Formula, Symmetry, System, Method, Result
Bi1 Cu1 S2, "Pnma, orthorhombic", (001)-plane biaxial strain: +1.2%, RPBE, average electron effective mass 0.40 m₀
Mo1 S2, -, "2D sheet, +3% uniaxial strain along the shortest lattice vector, other dimensions fixed", GGA-PBEsol, ΔE vs. the undeformed cell 9.912 meV per atom; uniaxial membrane stress (negative in compression) 3.756 N/m